Simulation summary

Crystal; Symmetry; Method; Imaginary part of the interband dielectric function at 0.5 eV; Imaginary part of the interband dielectric function at 0.75 eV; Imaginary part of the interband dielectric function at 1 eV; Imaginary part of the interband dielectric function at 1.25 eV; Imaginary part of the interband dielectric function at 1.5 eV; Imaginary part of the interband dielectric function at 2 eV
LaGaBi2; P6/mmm; r2SCAN+rVV10; 74; 44; 33; 26; 22; 17